crystal  symmetry  theory  result
Ru2MnSn  Fm-3m  r2SCAN  calculated band gap with spin-orbit coupling 0.00 eV
monoclinic C12H10N4  #14  r²SCAN+rVV10  nearest neighbours (C–H) 1.08 Å; nearest neighbours (C–N) 1.29 Å; nearest neighbours (C–C) 1.38 Å
FePd9Cu2  P4/mmm  r2SCAN  states at the Fermi level 0.91 per eV per atom
trigonal Cs3CaHg2F9  #164  r2SCAN  volume 19.0 Å³ per atom
monoclinic TiSnSe3  #11  r²SCAN+rVV10  states at the Fermi level per eV per atom of its element (Ti 3d) 0.84; states at the Fermi level per eV per atom of its element (Sn 5s) 0.034; states at the Fermi level per eV per atom of its element (Sn 5p) 0.033; states at the Fermi level per eV per atom of its element (Se 4p) 0.064
C4H6N10  P21/c  r²SCAN+SOC  r2SCAN gap with the coupling 1.59 eV
orthorhombic Y3Pd3Zn  #63  r2SCAN  mean Bader basin volume (Y) 16.5 Å³; mean Bader basin volume (Pd) 27.2 Å³; mean Bader basin volume (Zn) 18.3 Å³
Rb2TlMn2Cl7  I4/mmm  r²SCAN+U+rVV10  magnetic moment 0.00 μB per atom
LaZnSi  Pmmm  r2SCAN  interband ε2 (0.5 eV) 35; interband ε2 (0.75 eV) 15; interband ε2 (1 eV) 14; interband ε2 (1.25 eV) 18; interband ε2 (1.5 eV) 24; interband ε2 (2 eV) 16
monoclinic Ba4PdAg2  #12  r2SCAN  elastic constant (C46) 1.5 GPa
trigonal Y7Rh6Sn23  #164  r2SCAN  field gradient Vzz (Rh) 3.01 ×10²¹ V/m²; field gradient's asymmetry (Rh) 0.31
LaGeSi  Imma  r2SCAN  electrons per atom (filled shells, La 5d) 2.2; band centre from the Fermi level (filled shells, La 5d) -2.63 eV; electrons per atom (filled shells, La 4f) 0.2; band centre from the Fermi level (filled shells, La 4f) -1.52 eV; electrons per atom (filled shells, Ge 4s) 1.3; band centre from the Fermi level (filled shells, Ge 4s) -8.88 eV
monoclinic BaEuI4  #15  r²SCAN+rVV10  band centre from the valence band top (filled shells, I 5p) -3.62 eV
triclinic CuSnF6  #2  HSE06  sizes of the largest moments within atomic spheres (Cu) 0.85 μB
trigonal Li2Ba3Cd2As4  #164  r²SCAN+rVV10 shifted to the HSE06 gap  calculated onset above band gap 0.35 eV; onset of direct absorption at 10 per μm 2.13 eV; direct absorption at 589 nm 9.7 per μm; efficiency of an ideal solar cell 0.5 μm thick by direct absorption 24.3 %
orthorhombic PtGe4  #68  r2SCAN  shear modulus 57.8 GPa; Young's modulus 145 GPa; Poisson ratio 0.25; density 9.07 g/cm³; hydrostatic bulk modulus 96.4 GPa; universal anisotropy index 0.34